| crystal | symmetry | method | result |
|---|---|---|---|
| MnRhCuSn | No. 216 | DFT (r2SCAN) | shear modulus 32.5 GPa; Young's modulus 90.9 GPa; Poisson ratio 0.40; density 9.34 g/cm³; hydrostatic bulk modulus 147 GPa; universal anisotropy index 13 |
| ordered Hf2In0.5Ga0.5C | No. 187 | DFT (r2SCAN) | permittivity at 633 nm (ε1) 3.6; permittivity at 633 nm (ε2) 20 |
| FeNiP | No. 119 | DFT (r2SCAN) | states at the Fermi level per eV per atom of its element (Fe 3d) 0.71; states at the Fermi level per eV per atom of its element (Ni 3d) 0.39; states at the Fermi level per eV per atom of its element (P 3p) 0.16 |
| Sr5La6Nb4O24 | No. 15 | DFT (r2SCAN) | computed least direct gap 3.64 eV |